DFT results

DFT (r2SCAN) gives rhombohedral Be3Zn2S5 (beryllium zinc sulfide) in R3m an enthalpy of formation of -1.09 eV per atom.